Simulation summary

* amorphous SiO$_2$ surface with OH at an areal density of 4.1 nm⁻², C atom (in a molecule with no bond to the surface; bonded to H, 2 C and Ru; C-C 1.42 Å, C-Ru 2.22 Å; one of 6 alike) of intact adsorbed (benzene)(1,3-cyclohexadiene)ruthenium, surface concentration Γ = 0.69 nm⁻²: r²SCAN on r²SCAN+rVV10 geometries (remark: one small patch, and a learned potential made the glass; the surface is metastable, as it has a lower form) initial-state Bader charge of C (no core hole) -0.12 e, final-state partial charge on C from Bader analysis, including the charge of the core hole -1.26 e, adsorbate Bader electron gain in the core-hole state (overstates charge transfer) 0.07, initial-state ΔBE(C 1s) range across like atoms (max − min) 0.20 eV
* bare Ru(0001), C atom (bonded to 3 H and C; C-C 1.51 Å) of intact adsorbed Si(OEt)4, coverage 0.99 per nm²: r²SCAN on r²SCAN+rVV10 geometries (remark: a charge-transfer final state, so the main line may lie higher) final-state partial charge on C from Bader analysis, including the charge of the core hole -1.20 e, adsorbate Bader electron gain in the core-hole state (overstates charge transfer) 0.78